First-principles data

The reaction BuSH → SBu* + H* (by S-H scission, on the surface's metal atoms; BuSH = butanethiol) on bare TiN(100) (1.16 nm² cell, gas at 10 Pa) was studied in transition-state theory on rev-vdW-DF2//r2SCAN+rVV10 (remark: this method missed its lab check on sticking probabilities; a structure isn't fully relaxed; assumes that the H is carried off), where its log10 of the net rate per site in s⁻¹ at 150 °C, for this reaction in the absence of competing ones equals 3.0, its log10 of the net rate per site in s⁻¹ at 250 °C, for this reaction in the absence of competing ones equals 2.4, its log10 of the net rate per site in s⁻¹ at 350 °C, for this reaction in the absence of competing ones equals 2.0 and its log10 of the net rate per site in s⁻¹ at 450 °C, for this reaction in the absence of competing ones equals 1.8.
Within r²SCAN, Hf0.5Zr0.5O2:Ge (Pca2₁, Ge on 3.12% of cation sites) (fully relaxed, one Zr16Hf15GeO64 SQS, uniform switching through the tetragonal P4_2/nmc structure) (remark: not checked against measurements) is found to have a polarisation switching barrier of 35.7 meV per formula unit, a relative energy of the reversed state (initial state = 0, dopants not redistributed) of -0.4 meV per formula unit and a half of the polarisation reversal 2P_s along the c-axis of 47.5 μC cm⁻².
Zr_{Al} in CuAu-ordered AlGaAs2 (space group P-4m2) (alloy with ordered site occupancies) was studied in HSE (remark: less sure for a partly filled d or f shell; this method missed its lab check), where its (+1/0) level relative to the valence band maximum equals 1.21 eV and its (+1/0) level's depth below the conduction band minimum equals 0.64 eV.
N migration by the interstitial mechanism in V (space group Im-3m) (under 1 bar each of NH3 and H2, as if the solution stayed dilute and no compound formed) was studied in PBEsol + harmonic transition-state theory on rescaled r2SCAN geometries and vibrations (remark: the same calculation in r2SCAN missed its lab check on diffusivities; run without spin, though r2SCAN would give the crystal moments; beyond the dilute limit, so only a formal value), where its base-10 logarithm of the permeability in atoms per meter per second at 100 °C equals 34.7, its base-10 logarithm of the permeability in atoms per meter per second at 400 °C equals 29.8 and its base-10 logarithm of the permeability in atoms per meter per second at 800 °C equals 27.8.
Within r2SCAN ΔSCF on HSE06 geometries, an N atom (bonded to 3 Si at 1.73 to 1.78 Å; 6.6 Å into the amorphous Si3N4 from the interface) in a stack of model structure 2 for Si3N4 capped with SiO2 (remark: atoms' shifts narrowly missed their lab check; one small model of the interface) is found to have a N 1s chemical shift from the average binding energy in the bulk-like region of the amorphous Si3N4 of -0.28 eV.
Within rev-vdW-DF2, AlBr3 on the mixed aluminum/scandium-terminated Al3Sc (111) surface (remark: this method missed its lab check) is found to have an adsorbate binding energy (negative = attractive) of -2.04 eV and a formation energy E_f with respect to solid aluminum and gaseous HBr and H2 of -5.04 eV.
Within transition-state theory with Eckart tunneling on ωB97M-V//ωB97X-D3(BJ), the gas-phase protolysis MoH2Cp2 + N2H4 → MoH(NH2NH)Cp2 + H2 (remark: this method missed its lab check on rates; one step's saddle wasn't found in DFT) is found to have a log10 of the high-pressure-limit rate constant (cm³ molecule⁻¹ s⁻¹) at 100 °C of -51.1, a log10 of the high-pressure-limit rate constant (cm³ molecule⁻¹ s⁻¹) at 200 °C of -43.4, a log10 of the high-pressure-limit rate constant (cm³ molecule⁻¹ s⁻¹) at 300 °C of -38.3 and a log10 of the high-pressure-limit rate constant (cm³ molecule⁻¹ s⁻¹) at 400 °C of -34.7.
the elementary step Hf(NH2)Cl3* → Hf(NH2)Cl2* + Cl* at the Hf/N-terminated (100) surface of HfN was studied in rev-vdW-DF2 (remark: this method puts whole depositions too far uphill; the program warned about an electronic state), where its reaction energy at infinite separation of the adsorbed species equals 0.86 eV.
Within r2SCAN+rVV10, a free-standing (001) slab of polar orthorhombic (Pca21) HfO2 with 12 cation layers (2 adsorbed H2O per face in a 26 Å² cell, negative face given 1 H⁺ taken from the positive face, polar direction c) (remark: not checked against measurements) is found to have an average cation Bader charge in cation layer 1 (counted from the positive polar surface) of 2.67 e, an average cation Bader charge in cation layer 2 (counted from the positive polar surface) of 2.66 e, an average cation Bader charge in cation layer 3 (counted from the positive polar surface) of 2.66 e, an average cation Bader charge in cation layer 4 (counted from the positive polar surface) of 2.66 e, an average cation Bader charge in cation layer 5 (counted from the positive polar surface) of 2.66 e and an average cation Bader charge in cation layer 6 (counted from the positive polar surface) of 2.66 e.
the reaction Ru(tmm)* + O* → Ru(CH2C(CH)CH2)* + OH* on Ru(10-11) (tmm: trimethylenemethane) was studied in harmonic transition-state theory on rev-vdW-DF2 (remark: this method missed its lab check on barriers), where its log10 of the site-normalized forward rate constant in s⁻¹ at unit coverages, 200 °C equals -0.1, its log10 of the site-normalized forward rate constant in s⁻¹ at unit coverages, 300 °C equals 2.2, its log10 of the site-normalized forward rate constant in s⁻¹ at unit coverages, 400 °C equals 3.8 and its log10 of the backward rate constant in site⁻¹ s⁻¹ at 300 °C and unit coverages equals 4.6.
the formation of MoO(NH2)* and OH* from MoO(NH2)(OH)* on the Mo/N-terminated (001) facet of β-phase Mo2N was studied in harmonic transition-state theory on optB88-vdW//rev-vdW-DF2 (remark: the same calculation in rev-vdW-DF2 missed its lab check on barriers), where its log10 kf(200 °C) in s⁻¹ equals 9.3, its log10 kf(300 °C) in s⁻¹ equals 10.1, its log10 kf(400 °C) in s⁻¹ equals 10.6 and its log10 of the backward rate constant in site⁻¹ s⁻¹ at 300 °C and unit coverages equals 10.0.
the dissociation of adsorbed CH3CH2CHC into adsorbed CH3CHCHC and adsorbed H on the Si-terminated (021) surface of C49-TiSi2 (indexed with a < c < b) was studied in harmonic transition-state theory on r2SCAN+rVV10//rev-vdW-DF2 (remark: the same calculation in rev-vdW-DF2 missed its lab check on barriers), where its log10 kf(200 °C) in s⁻¹ equals 5.4, its log10 kf(300 °C) in s⁻¹ equals 6.8, its log10 kf(400 °C) in s⁻¹ equals 7.7 and its log10 of the backward rate constant in site⁻¹ s⁻¹ at 300 °C and unit coverages equals 4.3.
an O vacancy with added H near the interface of SiO2 on 4H-SiC(11-20) (0.6 Å into the amorphous SiO2 from interface 1) was studied in HISS (remark: one site in one model; shallow levels aren't counted; the passivant doesn't stay bonded at the defect), where its stable charge state q at EF = EV (4H-SiC) equals 1 e and its equilibrium charge state at EF = EC in 4H-SiC equals -1 e.
Within harmonic transition-state theory on RPBE//rev-vdW-DF2, the reaction Ni(acac)* + O* → Ni* + CH3C(O)2CHC(CH3)O* on Ni(111) (acac: acetylacetonate) (remark: only an estimate, as no saddle converged) is found to have a log10 of the site-normalized forward rate constant in s⁻¹ at unit coverages, 200 °C of -15.6, a log10 of the site-normalized forward rate constant in s⁻¹ at unit coverages, 300 °C of -10.8, a log10 of the site-normalized forward rate constant in s⁻¹ at unit coverages, 400 °C of -7.5 and a log10 of the backward rate constant in site⁻¹ s⁻¹ at 300 °C and unit coverages of 10.9.
interstitial O2 in a-Ga2O3 (at a void-edge site hosting molecular O2 (S = 1) at q = 0, neither O coordinated to a metal, EF = EC, O2 gas reference) was studied in HSE06 (relaxed in HSE06) (remark: a learned potential made the glass; not checked against measurements, and a related check on crystals missed; without dispersion; one site in one model), where its E_f (q = 0) equals 0.92 eV, its E_f (q = -1) equals -0.55 eV and its E_f (q = -2) equals -1.65 eV.
Within r2SCAN+rVV10//rev-vdW-DF2, scission of surface-bound CCCHCHCCC into surface-bound CCHCHCC and C2 on Mo(110) (remark: not checked against measurements) is found to have a reaction energy at infinite separation of the adsorbed species of -0.58 eV.
Within ωB97M-V/SMD//B3LYP-D4, the aqueous cleavage of the Si-O bond of Si(OH)2-O in the ring Si(OH)2O(SiH2O)4 (a cluster model of SiO2) by water (helped by H3PO4) (extra explicit H2O: 3, etchant: 1 M, path: second alternative to the lowest found, mechanism: associative) (remark: this method missed its lab check) is found to have an activation free energy at 25 °C (largest rise from the reactants or any earlier minimum) of 94.8 kJ mol⁻¹.
The reaction O-H* + Ru(EtCp)2 → O-Ru(EtCp)* + EtCpH (Ru(EtCp)2 = bis(ethylcyclopentadienyl)ruthenium) at a full inhibitor layer of HCOOH (bound by HCOOH + OH* → CHO2* + H2O; 4.1 per nm²), less one molecule per cell, on amorphous SiO2 with 4.1 OH per nm² (1.45 nm² cell, gas at 10 Pa) was studied in transition-state theory on HSE06-D3(BJ)//r2SCAN+rVV10 (remark: not checked against measurements; from a constrained structure, not a true saddle; one patch of a glass that a learned potential made; the slab has a lower form; with estimated vibrations), where its log10 of the net rate per site in s⁻¹ at 150 °C, for this reaction in the absence of competing ones equals -31.5, its log10 of the net rate per site in s⁻¹ at 250 °C, for this reaction in the absence of competing ones equals -26.2 and its log10 of the net rate per site in s⁻¹ at 350 °C, for this reaction in the absence of competing ones equals -22.5.
Within HSE06-D3(BJ)//r2SCAN+rVV10, the reaction Cu(hfac)2* → Cu vacancy + Cu(hfac)2(g) at a top Cu atom (originally bonded to 4 Cl) on CuCl2 surface with (001) orientation (in-plane supercell area: 1.67 nm2) (remark: not checked against measurements; a lower magnetic state may exist; its electronic state is in doubt) is found to have a ΔE_des of the etch product of 0.98 eV.
Mg on Ga's site at the inversion domain boundary of the type IDB* on (10-10) in GaN (space group P63mc) (charge -1) was studied in PBEsol on r2SCAN geometries (remark: not checked against measurements), where its E_seg at the site nearest the fault plane, negative for binding equals -0.092 eV.
Within harmonic transition-state theory on rev-vdW-DF2, the reaction Al(C2H5)F2* → Al(C2H5)F* + F* on Al-terminated γ-TiAl(110) (remark: this method missed its lab check on barriers) is found to have a log10 kf(200 °C) in s⁻¹ of 6.8, a log10 kf(300 °C) in s⁻¹ of 7.9, a log10 kf(400 °C) in s⁻¹ of 8.7, a log10 of the backward rate constant in site⁻¹ s⁻¹ at 300 °C and unit coverages of 11.2 and a log₁₀ of the surface reaction probability per collision from the gas phase at 300 °C of 0.0.
Within rev-vdW-DF2, CH3CO adsorbed on Si-terminated IrSi(011) (axes b < a < c) (remark: this method missed its lab check) is found to have a formation energy E_f with respect to gaseous CH4, H2O and H2 of 1.14 eV.
Within RPBE + a wind-force scattering model, the jump of one host Si atom into a neighboring Si vacancy in VSi2 (space group P6222) (2.65 Å jump with fractional vector 0.33, -0.35, 0) (remark: the same calculation in r2SCAN missed its lab check; the calculated sign isn't robust; its sign is often wrong in transition metals) is found to have an electromigration wind-force coefficient K, Z*_wind × ρ, with j parallel to the jump vector (negative = force in the direction of electron flow) of -28 μΩ-cm.
Within r2SCAN+rVV10, interstitial Si in alpha-As2Te3 (space group C2/m) (remark: the guest may have taken a host atom's site) is found to have a Bader charge on Si for defect charge state q = 0 of 0.82 e.